[transition-state theory with Eckart tunneling on ωB97M-V//ωB97X-D3(BJ)] gas-phase ligand-exchange reaction WBr5 + SiH2Cl2 → WBr4Cl + SiH2BrCl (remark: not checked against measurements; strong spin-orbit coupling is left out): common logarithm of the high-pressure limiting rate coefficient in cm³ molecule⁻¹ s⁻¹ at 100 °C = -25.2, common logarithm of the high-pressure limiting rate coefficient in cm³ molecule⁻¹ s⁻¹ at 200 °C = -23.2, common logarithm of the high-pressure limiting rate coefficient in cm³ molecule⁻¹ s⁻¹ at 300 °C = -21.9, common logarithm of the high-pressure limiting rate coefficient in cm³ molecule⁻¹ s⁻¹ at 400 °C = -20.9
[transition-state theory on r²SCAN+rVV10] isolated Al adatom on clean anatase TiO2(101) (remark: this method missed its lab check on barriers; the adatom is metastable, as it's lower once it enters or rearranges the surface; it lies within the top layers, so is no ordinary adatom; the program warned about an electronic state): rate constant k_hop(25 °C) per path, easiest direction = 2.3e-14 s⁻¹, rate constant k_hop(100 °C) per path, easiest direction = 7.8e-09 s⁻¹, rate constant k_hop(250 °C) per path, easiest direction = 0.016 s⁻¹, rate constant k_hop(400 °C) per path, easiest direction = 54 s⁻¹